LAK on r2SCAN geometries run on amorphous In2O3, In atom (bonded to 6 O at 2.12 to 2.33 Å), defect-free, quenched sample 7 (remark: such values missed their lab check, which had only other elements; a learned potential made the glass) finished: quadrupole coupling C_Q of ¹¹⁵In = -231 MHz
r²SCAN run on hexagonal lanthanum oxide in P-3m1, (V_{La}–Zr_{La}) defect complex, charge -2, atom: O with 3 La at 2.29 to 2.33 Å, 2.5 Å from the defect finished: Bader charge of O (ground state) = -1.33 e, change in the Bader charge of O (from the perfect crystal) = 0.03 e
r2SCAN with semicore states run on a-In-Ga-O (cation ratio In:Ga = 1:5), O atom (bonded to 3 Ga at 1.87 to 1.92 Å), defect-free, quenched sample 6 (remark: such values missed their lab check; a learned potential made the glass) finished: quadrupole coupling C_Q of ¹⁷O = 4.83 MHz
RPBE//r2SCAN+rVV10 run on bare NiO(100), reaction NiCl2* + pyridine(g) → NiCl2(py)* (py = pyridine) at a top Ni atom (originally bonded to 5 O), 1.38 nm² cell (remark: not checked against measurements) finished: reaction energy of the ligand's uptake = -0.12 eV
HSE run on gallium phosphide (GaP), (H_{i}–Te_{P}) defect complex, charge +1, spin 1/2, about Cs symmetry, nucleus: P with 4 Ga at 2.36 to 2.37 Å, 2.36 Å from the atom with the most spin, mean of 2 alike (remark: this charge is never the stable one) finished: net spin on the atom (in its Voronoi cell) = 0.038 electrons, net s spin on the atom (in its PAW sphere) = 0.003 electrons, net p spin on the atom (in its PAW sphere) = 0.015 electrons, net d spin on the atom (in its PAW sphere) = 0.002 electrons
rev-vdW-DF2 run on Si0.5Ge0.5(100), with OH on each dimer's Si and H on its Ge, on alternate sides of the row, band of the bend of GeH bonded to Ge and two Si (the lower in wavenumber of 2 such; one mode per cell) at the reacting site after the step O-H* + MoO2Cl2 → O-MoO2Cl* + HCl, 1.2 nm² cell (remark: one random arrangement of the alloy; the product may have lower forms) finished: harmonic wavenumber = 520 cm-1
PBEsol ΔSCF on r2SCAN geometries run on 2H-molybdenum disulfide in P63/mmc, (P_{S}–F_{S}) defect complex, 2H polytype, at the measured lattice, charge 0, atom: P with 3 Mo at 2.41 to 2.44 Å and 1 S at 3.12 Å, part of the defect (remark: such values missed their lab check, which had only other elements) finished: core-level P 2p binding-energy shift (relative to P on S's site at charge -1) = 0.43 eV
rev-vdW-DF2//r2SCAN+rVV10 run on fluorinated m-ZrO2(-111), F areal density 18.0 × 10¹⁴ cm⁻², reaction Zr* + 4 F* + HNMe2(g) → Zr vacancy + ZrF3(NMe2)(g) + HF(g) at a top Zr atom (originally bonded to 6 F; already out on the surface, 6.4 Å from its lattice site), in a rebuilt form of the surface, 1.33 nm² cell (remark: r2SCAN+rVV10 missed its lab check on which materials etch; the surface has many rebuilt forms, and lower ones may exist; the surface is metastable, as it has a lower form) finished: overall reaction energy per atom removed = 3.10 eV
r²SCAN run on NiSi2 in Fm-3m, Sc on Ni's site finished: Bader charge of Sc = 1.30 e, magnetic moment of Sc = 0 μB, relaxation volume = 21.8 Å³, shortest Sc-Si distance = 2.56 Å
HSE run on β-silicon nitride, Fe_{Si} defect, in its lowest form at each charge (remark: the spin is unsure; the supercell may bias an open shell's anisotropy; not checked against measurements) finished: change in formation energy at a hydrostatic volume change of -1.5% (charge 0) = 180 meV, change in formation energy at a hydrostatic volume change of +1.5% (charge 0) = -180 meV, change in formation energy at -2% biaxial strain in the (001) plane (charge 0) = 403 meV, change in formation energy at +2% biaxial strain in the (001) plane (charge 0) = -468 meV, change in formation energy at -1% strain under uniaxial stress along [100] in the most favourable orientation (charge 0) = 26 meV, change in formation energy at +1% strain under uniaxial stress along [100] in the most favourable orientation (charge 0) = -94 meV
LAK on r2SCAN geometries run on amorphous form of Ga2O3, O atom (bonded to 3 Ga; 2.45 Å from the defect) (the lower in coupling of 2 such) at an O vacancy holding two H (charge 0; as two H on metals; the missing O was bonded to 3 Ga; nearest metals Ga at 1.9 Å, Ga at 2.2 Å, Ga at 2.6 Å, Ga at 2.7 Å and Ga at 2.9 Å) (remark: such values missed their lab check; a learned potential made the glass) finished: quadrupole coupling C_Q of ¹⁷O = 4.79 MHz
BEEF-vdW on rev-vdW-DF2 geometries run on bare Ir(111), ordered monolayer of the carboxylic acid C3H6O2 (R-COOH → RCOO* + ½ H2, R = ethyl), 3.93 molecules per nm², 1 per cell (remark: not checked against measurements) finished: work function of the uncoated surface = 5.71 eV